Computed values

Crystal; Method; Remark; Result
gas-phase reaction NiCl2 + HBr → NiBrCl + HCl; transition-state theory with Eckart tunneling on PBE0-D3(BJ)//ωB97X-D3(BJ); "the same calculation in ωB97M-V missed its lab check on rates; overstated, as the saddle lies below the reactants"; "log10 of the bimolecular rate constant in cm³/(molecule·s) at 100 °C (high-pressure limit) -9.5; log10 of the bimolecular rate constant in cm³/(molecule·s) at 200 °C (high-pressure limit) -9.5; log10 of the bimolecular rate constant in cm³/(molecule·s) at 300 °C (high-pressure limit) -9.5; log10 of the bimolecular rate constant in cm³/(molecule·s) at 400 °C (high-pressure limit) -9.5"
gas-phase protolysis Pt(CH3)2CpCl + HCl → Pt(CH3)CpCl2 + CH4; transition-state theory with Eckart tunneling on r2SCAN-D4//ωB97X-D3(BJ); the same calculation in ωB97M-V missed its lab check on rates; "log10 of the bimolecular rate constant in cm³/(molecule·s) at 100 °C (high-pressure limit) -30.3; log10 of the bimolecular rate constant in cm³/(molecule·s) at 200 °C (high-pressure limit) -26.7; log10 of the bimolecular rate constant in cm³/(molecule·s) at 300 °C (high-pressure limit) -24.3; log10 of the bimolecular rate constant in cm³/(molecule·s) at 400 °C (high-pressure limit) -22.6"
gas-phase reaction RuOF4 + HBr → RuOBrF3 + HF; transition-state theory with Eckart tunneling on PW6B95-D3(BJ)//ωB97X-D3(BJ); "the same calculation in ωB97M-V missed its lab check on rates; part of the path wasn't followed, so the barrier may be higher"; "log10 of the bimolecular rate constant in cm³/(molecule·s) at 100 °C (high-pressure limit) -18.8; log10 of the bimolecular rate constant in cm³/(molecule·s) at 200 °C (high-pressure limit) -17.5; log10 of the bimolecular rate constant in cm³/(molecule·s) at 300 °C (high-pressure limit) -16.7; log10 of the bimolecular rate constant in cm³/(molecule·s) at 400 °C (high-pressure limit) -16.1"
gas-phase reaction PtCl2(CO)2 + H2O2 → Pt(OOH)Cl(CO)2 + HCl; transition-state theory with Eckart tunneling on r2SCAN-D4//ωB97X-D3(BJ); the same calculation in ωB97M-V missed its lab check on rates; "log10 of the bimolecular rate constant in cm³/(molecule·s) at 100 °C (high-pressure limit) -22.9; log10 of the bimolecular rate constant in cm³/(molecule·s) at 200 °C (high-pressure limit) -21.2; log10 of the bimolecular rate constant in cm³/(molecule·s) at 300 °C (high-pressure limit) -20.0; log10 of the bimolecular rate constant in cm³/(molecule·s) at 400 °C (high-pressure limit) -19.2"
the gas-phase protolysis BCl3 + CH3C(O)OH → BCl2OC(CH3)(O) + HCl; transition-state theory with Eckart tunneling on ωB97M-V//ωB97X-D3(BJ); "this method missed its lab check on rates; overstated, as the saddle lies below the reactants"; "log10 of the bimolecular rate constant in cm³/(molecule·s) at 100 °C (high-pressure limit) -12.5; log10 of the bimolecular rate constant in cm³/(molecule·s) at 200 °C (high-pressure limit) -12.9; log10 of the bimolecular rate constant in cm³/(molecule·s) at 300 °C (high-pressure limit) -13.2; log10 of the bimolecular rate constant in cm³/(molecule·s) at 400 °C (high-pressure limit) -13.3"
gas-phase protolysis Nb(N(CH3)2)5 + CH3CH(CH3)OH → Nb(CH3CH(CH3)O)(N(CH3)2)4 + HN(CH3)2; transition-state theory with Eckart tunneling on r2SCAN-D4//ωB97X-D3(BJ); "the same calculation in ωB97M-V missed its lab check on rates; overstated, as the saddle lies below the reactants"; "log10 of the bimolecular rate constant in cm³/(molecule·s) at 100 °C (high-pressure limit) -14.5; log10 of the bimolecular rate constant in cm³/(molecule·s) at 200 °C (high-pressure limit) -15.0; log10 of the bimolecular rate constant in cm³/(molecule·s) at 300 °C (high-pressure limit) -15.3; log10 of the bimolecular rate constant in cm³/(molecule·s) at 400 °C (high-pressure limit) -15.5"
vapor-phase conversion of Si(CH3)3(OCH3) and Al(CH3)3 into Si(CH3)4 and Al(CH3O)(CH3)2 by exchange of ligands; transition-state theory with Eckart tunneling on ωB97M-V//ωB97X-D3(BJ); not checked against measurements; "log10 of the bimolecular rate constant in cm³/(molecule·s) at 100 °C (high-pressure limit) -23.7; log10 of the bimolecular rate constant in cm³/(molecule·s) at 200 °C (high-pressure limit) -22.1; log10 of the bimolecular rate constant in cm³/(molecule·s) at 300 °C (high-pressure limit) -21.1; log10 of the bimolecular rate constant in cm³/(molecule·s) at 400 °C (high-pressure limit) -20.3"
vapor-phase conversion of SiBr4 and AlI3 into SiBr3I and AlBrI2 by exchange of ligands; transition-state theory with Eckart tunneling on PW6B95-D3(BJ)//ωB97X-D3(BJ); not checked against measurements; "log10 of the bimolecular rate constant in cm³/(molecule·s) at 100 °C (high-pressure limit) -23.4; log10 of the bimolecular rate constant in cm³/(molecule·s) at 200 °C (high-pressure limit) -21.7; log10 of the bimolecular rate constant in cm³/(molecule·s) at 300 °C (high-pressure limit) -20.7; log10 of the bimolecular rate constant in cm³/(molecule·s) at 400 °C (high-pressure limit) -19.9"
gas-phase abstraction reaction of Nb(CH3)3Cl2 with NH2 to give Nb(CH2)(CH3)2Cl2 and NH3; transition-state theory with Eckart tunneling on ωB97M-V//ωB97X-D3(BJ); not checked against measurements; "log10 of the bimolecular rate constant in cm³/(molecule·s) at 100 °C (high-pressure limit) -15.6; log10 of the bimolecular rate constant in cm³/(molecule·s) at 200 °C (high-pressure limit) -15.0; log10 of the bimolecular rate constant in cm³/(molecule·s) at 300 °C (high-pressure limit) -14.6; log10 of the bimolecular rate constant in cm³/(molecule·s) at 400 °C (high-pressure limit) -14.3"
gas-phase reaction Mo(CH3O)F5 + CH3OH → Mo(CH3O)2F4 + HF; transition-state theory with Eckart tunneling on PBE0-D3(BJ)//ωB97X-D3(BJ); the same calculation in ωB97M-V missed its lab check on rates; "log10 of the bimolecular rate constant in cm³/(molecule·s) at 100 °C (high-pressure limit) -21.6; log10 of the bimolecular rate constant in cm³/(molecule·s) at 200 °C (high-pressure limit) -20.3; log10 of the bimolecular rate constant in cm³/(molecule·s) at 300 °C (high-pressure limit) -19.4; log10 of the bimolecular rate constant in cm³/(molecule·s) at 400 °C (high-pressure limit) -18.8"
gas-phase reaction VOCl3 + H2O2 → VO(OOH)Cl2 + HCl; transition-state theory with Eckart tunneling on PW6B95-D3(BJ)//ωB97X-D3(BJ); the same calculation in ωB97M-V missed its lab check on rates; "log10 of the bimolecular rate constant in cm³/(molecule·s) at 100 °C (high-pressure limit) -21.5; log10 of the bimolecular rate constant in cm³/(molecule·s) at 200 °C (high-pressure limit) -20.0; log10 of the bimolecular rate constant in cm³/(molecule·s) at 300 °C (high-pressure limit) -19.0; log10 of the bimolecular rate constant in cm³/(molecule·s) at 400 °C (high-pressure limit) -18.2"
homogeneous gas reaction in which MoBr4 oxidatively adds CH3CH2I to afford Mo(C2H5)Br4I; transition-state theory with Eckart tunneling on ωB97M-V//ωB97X-D3(BJ) (ωB97X-V for some structures); "this method missed its lab check on rates; spin-contaminated; needs a change of spin, so may be far slower; may be far slower at low pressure; a path in another spin may be far faster; backside and radical paths weren't searched"; "singlet-channel log₁₀[k_∞(100 °C)/(cm³ molecule⁻¹ s⁻¹)] -41.2; singlet-channel log₁₀[k_∞(200 °C)/(cm³ molecule⁻¹ s⁻¹)] -35.7; singlet-channel log₁₀[k_∞(300 °C)/(cm³ molecule⁻¹ s⁻¹)] -32.0; singlet-channel log₁₀[k_∞(400 °C)/(cm³ molecule⁻¹ s⁻¹)] -29.4"
the gas-phase protolysis Al(C2H5)Cl2 + HCl → AlCl3 + C2H6; transition-state theory with Eckart tunneling on PW6B95-D3(BJ)//ωB97X-D3(BJ); the same calculation in ωB97M-V missed its lab check on rates; "log10 of the bimolecular rate constant in cm³/(molecule·s) at 100 °C (high-pressure limit) -14.8; log10 of the bimolecular rate constant in cm³/(molecule·s) at 200 °C (high-pressure limit) -14.5; log10 of the bimolecular rate constant in cm³/(molecule·s) at 300 °C (high-pressure limit) -14.2; log10 of the bimolecular rate constant in cm³/(molecule·s) at 400 °C (high-pressure limit) -14.1"
gas-phase reaction Al(C2H5)3 + CH3CH2OH → Al(CH3CH2O)(C2H5)2 + C2H6; transition-state theory with Eckart tunneling on ωB97M-V//ωB97X-D3(BJ); "this method missed its lab check on rates; overstated, as the saddle lies below the reactants"; "log10 of the bimolecular rate constant in cm³/(molecule·s) at 100 °C (high-pressure limit) -12.1; log10 of the bimolecular rate constant in cm³/(molecule·s) at 200 °C (high-pressure limit) -12.8; log10 of the bimolecular rate constant in cm³/(molecule·s) at 300 °C (high-pressure limit) -13.2; log10 of the bimolecular rate constant in cm³/(molecule·s) at 400 °C (high-pressure limit) -13.4"
gas-phase silylation MgCp2 + SiH4 → Mg(SiH3)Cp + CpH; transition-state theory with Eckart tunneling on r2SCAN-D4//ωB97X-D3(BJ); not checked against measurements; "log10 of the bimolecular rate constant in cm³/(molecule·s) at 100 °C (high-pressure limit) -31.1; log10 of the bimolecular rate constant in cm³/(molecule·s) at 200 °C (high-pressure limit) -27.1; log10 of the bimolecular rate constant in cm³/(molecule·s) at 300 °C (high-pressure limit) -24.4; log10 of the bimolecular rate constant in cm³/(molecule·s) at 400 °C (high-pressure limit) -22.5"
vapor-phase conversion of TaH2Br3 and SiH4 into TaH3Br2 and SiH3Br by exchange of ligands; transition-state theory with Eckart tunneling on r2SCAN-D4//ωB97X-D3(BJ); not checked against measurements; "log10 of the bimolecular rate constant in cm³/(molecule·s) at 100 °C (high-pressure limit) -25.2; log10 of the bimolecular rate constant in cm³/(molecule·s) at 200 °C (high-pressure limit) -22.7; log10 of the bimolecular rate constant in cm³/(molecule·s) at 300 °C (high-pressure limit) -21.0; log10 of the bimolecular rate constant in cm³/(molecule·s) at 400 °C (high-pressure limit) -19.8"